Formula	Symmetry	Functional	Net moment [μB per atom]
InGe$_2$Te	P$\bar{3}$m1, No. 164	r2SCAN+rVV10	0.00
Ca$_3$La$_3$Bi$_2$Te$_4$	P$\bar{3}$m1, No. 164	rev-vdW-DF2	0.00
CsRb2TlRe4Te10	R3	r2SCAN+rVV10	0.00
rock-salt SnTe	Fm-3m	r2SCAN+rVV10	0.00
Sc6TeO12	R-3	r2SCAN	0.00
BaSrO$_2$	R$\bar{3}$m, No. 166	r2SCAN	0.00
As$_2$S$_3$	P2$_1$/c, No. 14	HSE06+D3	0.00
MoO$_2$F$_2$	Fmm2, No. 42	r2SCAN+rVV10	0.00